Calculated properties

compound  space group  case  functional  substitution energy [eV]
AlRbCs2Cl6  Fm-3m, cubic  Ba_{Rb}, 1 out of 4  DFT (PBEsol)  0.81
GaScMg  P31m, trigonal  Cd_{Ga} (next to 6 Mg and 3 Sc), 1 out of 9  HSE06 hybrid DFT  0.75
AlCu3Ti4  P4mm, tetragonal  Nb_{Ti} (site 2 of 4), 1 out of 16  DFT (PBEsol)  0.48
Ga2Ag3Sc2  C2/m, monoclinic  Zn_{Ga}, 1 out of 8  DFT (PBEsol)  0.37
Ba2MgAu  R3m  Zn substituting for Mg, 1 in 7  PET-OMAD-S (machine-learned potential)  -0.22
SrCrNiP2  I-4m2  Co substituting for Cr, 1 in 5  PET-OMat-S (machine-learned potential)  -0.22
Ti2Hf2GeSi7  C2, monoclinic  Zn_{Ge}, 1 out of 4  r2SCAN meta-GGA  0.75
In6PAs2Sb3  P3m1, trigonal  C_{P}, 1 out of 4  MACE-MPA-0 (machine-learned potential)  3.16
Pt8Mg  I4/mmm, tetragonal  Ni_{Pt} (next to 1 Mg and 11 Pt), 1 out of 24  PET-OMat-S (machine-learned potential)  0.14
BiPd6Ca  P4/mmm, tetragonal  Sr_{Ca}, 1 out of 4  r2SCAN meta-GGA  0.66
ZnTe  P6422, hexagonal  Ti_{Zn}, 1 out of 12  SevenNet-0 (machine-learned potential)  -0.28
Ga2Ca2Sr  I4/mmm, tetragonal  Ba_{Sr}, 1 out of 5  HSE06 hybrid DFT  -0.08